When Mg2La3Ag [P4/mmm, #123] is calculated with r2SCAN, the DOS within ~0.4 eV of E_F is 0.989 states/eV per atom.

When Co2Cu2In2BiSb [Pm, #6] is calculated with HSE06, the DOS within ~0.4 eV of E_F is 0.351 states/eV per atom and the ΔH_mix relative to CoCuInBi (Pmn21) and CoCuInSb (Pmn21) is 7.524 meV/atom.

We ran r2SCAN on La4Pt3Zn [Pmm2, #25] and found that its DOS within ~0.4 eV of E_F is 0.771 states/eV per atom.

When Ru substituting for Ag in Ti2Ag [I4/mmm] (1 in 9) is calculated with HSE06, the DOS within ~0.4 eV of E_F is 0.397 states/eV per atom.

When Nb substituting for Ta in Ta2V2C3 [P-1] (1 in 10) is calculated with HSE06, the DOS within ~0.4 eV of E_F is 0.364 states/eV per atom.

When AgCu7 [Cmmm, #65] is calculated with r2SCAN, the DOS within ~0.4 eV of E_F is 0.280 states/eV per atom.

We ran rVV10 on a substitutional vanadium impurity at the zirconium site in Zr3TiSe8 [R-3m, #166] (on 1 of 6 sublattice sites) (remark: doubtful: the moment doesn't fit the electron count, so bands are partly filled on this k-mesh) and found that its DOS within ~0.4 eV of E_F is 0.326 states/eV per atom, its spin polarization P close to the Fermi level is 39.32 %, its total spin magnetic moment of the cell is 1.173 μ_B and its maximum local spin moment is 1.283 μ_B.

We ran MS1 on NbMnFeAl [F-43m, #216] and found that its DOS within ~0.4 eV of E_F is 0.822 states/eV per atom, its spin polarization P close to the Fermi level is -82.03 % and its maximum local spin moment is 0.951 μ_B.

When a neutral Pt-on-Ge antisite in ScPtGe [Pnma] (24-atom cell) is calculated with PBEsol, the DOS within ~0.4 eV of E_F is 0.489 states/eV per atom.

We ran HSE06 on Zn_Rh^{×} in TaRhZn2 [P4mm, #99] (supercell of 32 atoms) and found that its DOS within ~0.4 eV of E_F is 0.343 states/eV per atom.

When Zr_Ca in CaYS2 [P6_3/mmc, #194] (on 1 of 8 sublattice sites) is calculated with optB86b-vdW (remark: doubtful: the average over energy may be far from the value at the Fermi level itself, and can even change the other way), the DOS within ~0.4 eV of E_F is 0.370 states/eV per atom.

When Cu substituting for Pt in ZrPtIn5 [P4/mmm] (1 in 4) is calculated with PBEsol, the DOS within ~0.4 eV of E_F is 0.480 states/eV per atom.

When In_Al (next to 3 Ag and 9 Al) in AgCuAl2 [P3m1, #156] (on 1 of 18 sublattice sites) is calculated with PBEsol, the DOS within ~0.4 eV of E_F is 0.304 states/eV per atom.

We ran PBEsol on v_Ag^{×} (site 1 of 2) in Pd12Ag3Cu [P4/mmm, #123] (supercell of 32 atoms) and found that its DOS within ~0.4 eV of E_F is 1.010 states/eV per atom.

We ran AM05 on Sc2Co3Ge [P6_3/mmc, #194] and found that its DOS within ~0.4 eV of E_F is 1.083 states/eV per atom.

When Ti15In6Bi2As [Fmmm, #69] is calculated with r²SCAN+rVV10, the DOS within ~0.4 eV of E_F is 0.821 states/eV per atom.